- rhombohedral Sb2Te3, zinc in an interstitial position (Zn_{i}): DFT-HSE06 shortest Zn–Te separation, defect charge +2 2.58 Å
- α-GeTe (#160), zinc incorporated on the germanium sublattice (Zn_{Ge}): DFT-HSE06 shortest Zn–Te separation, defect charge 0 2.65 Å, Zn displacement from the ideal lattice site, charge state 0 0.50 Å